Computed values

ωB97M-V without VV10//ωB97X-D3(BJ) predicts that gaseous Cr(CO)4(NCMe) (name: (acetonitrile)tetracarbonylchromium) has a dipole moment of 9.31 D. r²SCAN+rVV10 gives a gain peak (mostly the symmetric stretch of H bonded to Mo and Si) in the infrared difference spectrum (after less before, reacting groups only, field normal to the surface, 20 cm-1 line width) of the step SiH2Cl2 → SiH2Cl* + Cl* on clean Mo(110) (cell covering 1.1 square nanometres) (remark: such values missed their lab check in r2SCAN+rVV10; the product may have lower forms) a harmonic wavenumber of 1547 cm-1. ωB97M-V//ωB97X-D3(BJ) predicts that gaseous NiO2 (name: nickel dioxide) (remark: unsure, as CCSD(T) disagrees; a ground state's spin is unsure) has an adiabatic electron affinity of 3.17 eV. PBEsol on r²SCAN geometries predicts that sodium diffusion via vacancies in NbSi$_{2}$ (P6$_{2}$22) (on the Si sublattice, in a pair with one Si vacancy) (remark: the same calculation in r2SCAN missed its lab check) has an activation energy of diffusion at a fixed vacancy concentration of 0.77 eV. HSE predicts that substitutional C on an O site with added H near the amorphous Al$_{2}$O$_{3}$/amorphous InGaZn$_{4}$O$_{7}$ interface (distance from interface 1 into the amorphous InGaZn$_{4}$O$_{7}$: 1.9 Å) (remark: one site in one model) has a net spin moment (charge state -1) of 0.00 μB. r²SCAN+rVV10//rev-vdW-DF2 predicts that the surface reaction Rh(CH$_{2}$CHCH$_{2}$)(CO)$_{2}$* → Rh(CH$_{2}$CHCH)(CO)$_{2}$* + H* over MnP-structured RhSi(011), Si-terminated, axes b < a < c, with a preadsorbed Rh density of 20.2 per nm² (1.58 nm² of surface per periodic cell) (remark: the same calculation in rev-vdW-DF2 missed its lab check on clean surfaces' barriers; an adsorbed state may be short-lived; it may split as it lands; the barrier may be too high, as the path starts above the reactants' lowest state) has an activation barrier from the adsorbed reactant of 0.94 eV. HSE06 on r²SCAN geometries predicts that an O atom (bonded to 1 In and 2 Ga; 1.87 Å from the defect) at an O vacancy (charge +2; the missing O was bonded to 3 Ga; nearest metals Ga at 2.0 Å, Ga at 2.2 Å, Ga at 2.3 Å, Ga at 3.2 Å and In at 3.5 Å) in amorphous In-Ga-O with In:Ga = 1:1 (remark: such values missed their lab check; a learned potential made the glass) has a quadrupole coupling C_Q of ¹⁷O of 6.05 MHz. harmonic transition-state theory on r²SCAN+rVV10//rev-vdW-DF2 gives H abstraction from HCOOH* to give COOH* and H* on Ru(10-15) bearing 1.8 PhEt per nm² (1.69 nm² cell, PhEt: ethylbenzene) (remark: the same calculation in rev-vdW-DF2 missed its lab check on clean surfaces' barriers; any barrier to entering the layer is left out; the saddle is mainly another motion than the bond's breaking) a log10 of the reaction probability per collision from the gas (300 °C, if the layer doesn't block it) of 0.0. HSE06 ΔSCF on r²SCAN geometries predicts that a tin–calcium defect pair (Sn$_\text{Hf}$–Ca$_\text{Hf}$) in monoclinic HfO$_{2}$ (charge -2, atom: Ca with 7 O at 2.21 to 2.43 Å, part of the defect) (remark: such values missed their lab check, which had only other elements) has a core-level Ca 2p binding-energy shift (relative to Ca on Hf's site at charge -2) of 0.11 eV. r²SCAN+rVV10 gives the band of the bend of NH bonded to three Al (the 4th highest in wavenumber of 4 such; 2 modes per cell) at the reacting site before the step N-H* + N-Hf(NH2)3* → (N)2Hf(NH2)2* + NH3 (earlier: HfCl4 binds at N-H and loses Cl as HCl, then NH3 replaces the grafted group's Cl with NH2, releasing HCl (three times)) on NH$_{2}$/H-terminated AlN(10-10) (one NH$_{2}$ on each surface Al, one H on each surface N) (cell covering 0.9 square nanometres) a share of the named motion in the band of 72 %. HSE06 ΔSCF on r²SCAN+rVV10 geometries gives a surface N atom (bonded to 2 Si, and to Si of the adsorbate; 0.3 Å below the adsorbate-free surface's top heavy atom) beside reacted Si2Cl6 (split into Cl4Si2 (on N and Si) and 2 × Cl (on Si)) on bare β-Si$_{3}$N$_{4}$ (0001) surface (surface coverage 0.67 nm⁻²) (remark: its lab check passed, but had no case like this; the surface is metastable, as it has a lower form; other products may be lower) a core-level N 1s binding energy (from the vacuum level of the adsorbate-free surface, calibrated to one measured line) of 403.13 eV and a core-level N 1s binding-energy shift (relative to the substrate's own line) of 0.47 eV. rev-vdW-DF2 predicts that CH$_{2}$CCHCC adsorbed on Al/Cu-terminated η2-CuAl (001) (b < c < a axis convention) has a net Bader charge on the adsorbate of -2.36 e, a work function change on adsorption (one adsorbate per 1.23 nm²) of 0.22 eV and a highest harmonic wavenumber of the adsorbate of 2999 cm-1. rev-vdW-DF2 on r²SCAN+rVV10 geometries predicts that one N2 molecule in a-ZrSiO$_{4}$ (bottleneck geometry for a single cell: centre to nearest atom of the empty glass 1.91 Å, shortest guest–glass separation N···O 2.21 Å) (remark: not checked against measurements; a learned potential made the glass; bonds of the glass change; what the saddle joins is unconfirmed; the barrier is only a lower bound for its path) has a barrier to permeation (highest point of the easiest path through the glass, relative to the free gas) of 2.32 eV and a barrier to diffusion (highest point of the easiest path through the glass, relative to the lowest site) of 2.01 eV. HSE predicts that a potassium–carbon defect pair (K$_\text{i}$–C$_\text{O}$) in alpha-quartz SiO$_{2}$ (lowest-energy configuration for each charge state) (remark: not checked against measurements) has a transition level above valence band (+1/0) of 3.50 eV. LAK on r²SCAN geometries predicts that an In atom (bonded to 5 O at 2.08 to 2.27 Å) in amorphous In-Ga-Zn oxide (In:Ga:Zn = 1:2:1) (defect-free, quenched sample 7) (remark: such values missed their lab check, which had only other elements; a learned potential made the glass) has a quadrupole coupling C_Q of ¹¹⁵In of -160 MHz. GGA-PBEsol predicts that RP-phase Sr$_{4}$Ti$_{3}$O$_{10}$ with 2 Ca_Sr per 2 f.u. (lowest arrangement found, stress-free, space group Pc, the ideal Ruddlesden-Popper cell's axes a ≤ b, single domain at 0 K and fixed strain) (remark: the same calculation in r2SCAN+rVV10 missed its lab check; the Ruddlesden-Popper cell can't hold tilts that may lower it; the cell is polar, so this may be a frozen ferroelectric's response) has a permittivity between fields of ±1 MV/cm (along b) of 124, a polarization induced by 1 MV/cm (along b, in the stiffer sense) of 10.16 μC/cm², an energy density stored at 1 MV/cm (along b, in the stiffer sense) of 4.20 J/cm³, a polarization induced by 1 MV/cm (along b, in the softer sense) of 11.57 μC/cm² and an energy density stored at 1 MV/cm (along b, in the softer sense) of 4.93 J/cm³. r²SCAN-D4//ωB97X-D3(BJ) predicts that gaseous As(SMe)3 (name: tris(methanethiolato)arsine) (remark: not checked against measurements) has a vertical ionization energy of 8.04 eV, an adiabatic ionization energy of 7.79 eV, an adiabatic electron affinity of 0.56 eV and an anion vertical detachment energy of 1.61 eV. r²SCAN+rVV10//rev-vdW-DF2 gives the reaction Rh(MeCp)(chd)* → Rh(cyclo[C(CH2)CHCHCHCH])(chd)* + H* on Rh(211) precovered with 1.7 (MeCp) per nm² (1.78 nm² cell, chd: 1,3-cyclohexadiene) (remark: the same calculation in rev-vdW-DF2 missed its lab check on clean surfaces' barriers; an adsorbed state may be short-lived; the layer has a lower arrangement that the search missed; the slab's lower magnetic state isn't used) an activation barrier from the adsorbed reactant of 0.66 eV. PBEsol on HSE06 geometries predicts that a magnesium–germanium defect pair (Mg$_\text{C}$–Ge$_\text{C}$) in C (Fd-3m) (charge -1, spin 1/2, about Cs symmetry, nucleus: Mg with 9 C at 1.81 to 2.22 Å and 1 Ge at 2.25 Å, part of the defect, 1.81 Å from the atom with the most spin) has a quadrupole coupling eQVzz/h of ²⁵Mg of -16.7 MHz and a net spin on the atom (in its Voronoi cell) of 0.023 electrons. r²SCAN with a full core hole gives an O atom (neighbours Ga at 1.90 Å (which has 5 O), Zn at 1.92 Å (4 O), In at 2.12 Å (5 O)) in amorphous InGaZnO4 of low density (4.75 g/cm³) (defect-free, quenched sample 5, 1 eV broadening, energy scale calibrated to ZnO's measured peak) (remark: not checked against measurements; a learned potential made the glass) a peak cross-section of the O K-edge absorption (1st of 3 peaks) of 1.13 Mb, a peak cross-section of the O K-edge absorption (2nd of 3 peaks) of 0.81 Mb and a peak cross-section of the O K-edge absorption (3rd of 3 peaks) of 0.45 Mb. PBEsol on r²SCAN+rVV10 geometries predicts that a shorted metal-ferroelectric-metal structure of Pca2_1 Hf$_{0.5}$Zr$_{0.5}$O$_{2}$(001) with W(110) as top and bottom electrodes (8 cation planes thick, ordered alloy, bcc W strained to fit the film, abrupt single-domain model, polarization counted from cubic fluorite, with V in place of all the outermost cations and 1/2 O added for each outermost cation at its top interface) (remark: not checked against measurements; an energy is sensitive to spin) has an energy difference between the polarities (polarized up minus down) of -0.71 J/m². harmonic transition-state theory on rev-vdW-DF2 predicts that the reaction Si2H6* → SiH3SiH2* + H* on Ru/Si-terminated CsCl-type RuSi(110) precovered with 6.2 CO per nm² (0.97 nm² cell) (remark: this method missed its lab check on clean surfaces' barriers; an adsorbate has partly split; an adsorbed state may be short-lived; it may split as it lands; the saddle has no imaginary mode on a rigid slab) has a log10 of the forward rate constant in s⁻¹ (200 °C) of 12.1, a log10 of the forward rate constant in s⁻¹ (300 °C) of 12.4 and a log10 of the forward rate constant in s⁻¹ (400 °C) of 12.7. r²SCAN + one-dimensional multiphonon theory with HSE06 coupling gives copper at an interstitial site in alpha-Al$_{2}$O$_{3}$ (R-3c) (spin state with total moment 1 μB for defect charge +2 and 0 μB for defect charge +1) (remark: from an extrapolated curve; other routes probably dominate; such values missed their lab check badly, and real capture can be far faster) a direct multiphonon capture cross-section at 300 K (hole capture at charge +1) of 3.6e-24 cm². RPBE//rev-vdW-DF2 predicts that the reaction SiH3CH3* → CH3* + SiH3* on Ni-terminated δ-Ni2Si(100) (axes b < a < c) precovered with 2.9 CH2CHCH2 per nm² (1.05 nm² of surface per periodic cell) (remark: the barrier may be too high, as the path starts above the reactants' lowest state; the layer rearranges into a higher form than its reference, and a lower one may exist; an earlier saddle may be higher) has an energy of the transition state relative to the gas-phase reactant of 1.31 eV. r²SCAN+rVV10 gives SiH2(NMe2)2 adsorbed on Si(111), with one H on each top Si atom (not dissociated, surface concentration 0.87E14 cm-2) a net Bader charge on the adsorbate of 0.00 e and a vacuum level shift on adsorption of 0.24 eV. HSE predicts that a selenium–carbon defect pair (Se$_\text{As}$–C$_\text{As}$) in GaAs (lowest-energy configuration for each charge state) has a change in formation energy at a hydrostatic volume change of -1.5% (charge 0) of -173 meV, a change in formation energy at a hydrostatic volume change of +1.5% (charge 0) of 165 meV, a change in formation energy at -2% biaxial strain in the (001) plane in the most favourable orientation (charge 0) of -280 meV, a change in formation energy at +2% biaxial strain in the (001) plane in the most favourable orientation (charge 0) of 229 meV, a change in formation energy at -1% strain under uniaxial stress along [110] in the most favourable orientation (charge 0) of -70 meV and a change in formation energy at +1% strain under uniaxial stress along [110] in the most favourable orientation (charge 0) of 50 meV. r²SCAN gives antipolar o-Hf$_{0.25}$Zr$_{0.75}$O$_{2}$ (Pbca) with 6.25% Y cation substitution compensated by 1.56% vacancies on the O sublattice (stress-free, Zr$_{23}$Hf$_{7}$Y$_{2}$O$_{63}$ SQS supercell, one configuration) a shortest edge of the pseudocubic cell of 5.053 Å, a middle edge of the pseudocubic cell of 5.118 Å and a longest edge of the pseudocubic cell of 5.272 Å. transition-state theory with Eckart tunneling on ωB97M-V//ωB97X-D3(BJ) gives the gas-phase silylation reaction SiH$_{2}$I$_{2}$ + SiHCl$_{3}$ → SiHI$_{2}$SiCl$_{3}$ + H$_{2}$ (remark: not checked against measurements) a log10 of the reaction probability per collision (100 °C, high-pressure limit) of -43.6, a log10 of the reaction probability per collision (200 °C, high-pressure limit) of -35.6, a log10 of the reaction probability per collision (300 °C, high-pressure limit) of -30.3 and a log10 of the reaction probability per collision (400 °C, high-pressure limit) of -26.5. DD-r²SCAN predicts that osmium replacing zinc in ZnO (net magnetization 2 μB (q = +2), 3 μB (q = +1), metastable geometry for q = +2) (remark: the spin is unsure) has a transition level above valence band (+2/+1) of 2.39 eV and a transition level below conduction band (+2/+1) of 0.96 eV. HSE gives an oxygen–iron defect pair (O$_\text{N}$–Fe$_\text{Ga}$) in GaN (charge +1, spin 5/2, about Cs symmetry, nucleus: Ga with 4 N at 1.94 to 1.96 Å, 3.17 Å from the atom with the most spin, mean of 2 alike) (remark: the isotropic part lacks core polarization) an isotropic ⁶⁹Ga hyperfine coupling a of 5.14 MHz and an axial ⁶⁹Ga hyperfine coupling b (A∥ = a + 2b) of 1.04 MHz. r²SCAN predicts that an extra Au atom in hydrogenated amorphous silicon carbonitride (SiCN:H) with 39% H (charge 0, mean over cells' lowest sites) (remark: not checked against measurements; the glass is a bond-switching model; charge or spin leaves the guest in some cells) has a solution energy (against bulk Au) of 1.78 eV and a solution energy (against a free Au atom) of -1.65 eV. HSE06 ΔSCF on r²SCAN+rVV10 geometries predicts that an N atom (in C4H13N2OSn; bonded to 2 C and Sn) of the adsorbed product of the step O-Sn(NMe2)3* + H2O → O-Sn(NMe2)2(OH)* + HNMe2 (earlier: Sn(NMe2)4 binds at O-H and loses NMe2 as HNMe2) on hydroxylated β-Ga2O3(010), with 5.8 terminal OH and 5.8 bridging OH per nm² (coverage 0.73 per nm²) (remark: its lab check passed, but had no case like this; the product may have lower forms) has a core-level N 1s binding energy (from the vacuum level of the adsorbate-free surface, calibrated to one measured line) of 403.21 eV.